AuIK2 (space group P21/m, No. 11) / r2SCAN+rVV10 shifted to the HSE06 gap / absorption coefficient at 589 nm from direct transitions: 17 per μm
Sr2LaIrO6 (space group P21/c), 193Ir Mössbauer spectrum / r2SCAN / ΔEQ(Ir): 3.79 mm/s / Vzz(Ir): 23.2 ×10²¹ V/m² / quadrupole asymmetry parameter for iridium: 0.60
Sn2As2Te5 (space group P-3m1), electrons / r2SCAN + spin-orbit coupling (remark: The undoped crystal's own electrons and holes change the coefficient by 10 μV/K or more up to 10¹⁹ per cm³ at 300 K, up to 10²⁰ at 600 K and up to 10²⁰ at 900 K, and the second set's often at heavier doping and lower temperature too. Those values, of which some even have their sign reversed, hang on the gap, and on giving electrons and holes the same relaxation time. r2SCAN usually makes a gap too narrow) / Seebeck coefficient S at T = 300 K and doping concentration 1e+21 cm⁻³: -55 μV/K
Al0.6875In0.3125N–Ga0.875Al0.125N heterointerface (substrate: GaN(0001)) / HSE06 + spin-orbit coupling (remark: the electron barrier from the first layer into the second missed its lab check) / theoretical Eg(In0.3125Al0.6875N): 3.204 eV
CaVOS2 (space group C2/m) / r2SCAN / Fermi-surface rms average of vF: 2.58 ×10⁵ m/s / bulk resistivity × electron mean free path: 113 ×10⁻¹⁶ Ω m² / ωp,min: 0.74 eV
CaAgAu (space group Imm2) / r2SCAN / Vzz(Au): 15.7 ×10²¹ V/m² / quadrupole asymmetry parameter for gold: 0.25 / size of the Au NMR quadrupolar coupling CQ: 207 MHz / position of the highest-frequency peak in the gold NQR spectrum: 105 MHz
TiFeCoAl (space group F-43m), holes / HSE06 + spin-orbit coupling / Seebeck coefficient S at T = 900 K and doping concentration 1e+18 cm⁻³: 703 μV/K / Seebeck coefficient S at T = 900 K and doping concentration 1e+19 cm⁻³: 511 μV/K / Seebeck coefficient S at T = 900 K and doping concentration 1e+20 cm⁻³: 317 μV/K / Seebeck coefficient S at T = 900 K and doping concentration 1e+21 cm⁻³: 152 μV/K
NiRu (space group Pmmn) / r2SCAN + spin-orbit coupling / magnetocrystalline anisotropy K: 0.055 MJ/m³ / magneto-crystalline anisotropy energy E_MCA: 0.0083 meV per magnetic atom
Ba2TeSe (space group Pmmn) / HSE06 + spin-orbit coupling / thermopower S (undoped, T = 900 K): -516 μV/K
CaCrO6Te (space group P-31c, No. 163) / r2SCAN / TCW: 5.5 K
FO3VZn (space group P21/m, No. 11) / r2SCAN / Zn root mean square displacement (1D RMSD) at 298 K: 0.099 angstrom / V root mean square displacement (1D RMSD) at 298 K: 0.067 angstrom / O root mean square displacement (1D RMSD) at 298 K: 0.093 angstrom / F root mean square displacement (1D RMSD) at 298 K: 0.100 angstrom
Al4Ga2IrLa (space group P4/mmm, No. 123), iridium-193 Mössbauer spectra / r2SCAN / ΔEQ(Ir): 1.16 mm/s / Vzz(Ir): 7.52 ×10²¹ V/m² / quadrupole asymmetry parameter for iridium: 0.00